DFT results

La2Co3Ir (R-3m)
functional: DFT-HSE06
remark: doubtful: the cells may be in different spin or electronic states, so their differences needn't come from the stated change
energy of mixing from LaIr2 and LaCo2 in the Fd-3m structure: 301.5 meV/atom

Ti3Ge (Pm-3n), substitutional Ga impurity at the Ge site (GaGe), 1/8 substitution
functional: PET-OMAD-S (machine-learned potential)
substitution energy: 0.56 eV